Task: estimate the DFT-PBEsol result for Ta3CP (Cmcm, No. 63).
Answer: volume per atom 13.7 Å³/atom